DFT results

Ta (P42/mnm), neutral Ta vacancy, the lowest of the inequivalent Ta sites by r2SCAN meta-GGA (remark: not checked against measurements) -> defect formation energy 3.20 eV [observed: Ta (bcc, Im-3m): vacancy formation energy 3.1 eV (quenched resistivity)]